First-principles data

Crystal, Case, Functional, Remark, Substitution energy [eV]
face-centered cubic nickel, "beryllium on a lattice site, 1 in 27", OFR2, doubtful: it includes the strain energy of another functional's geometry, -0.68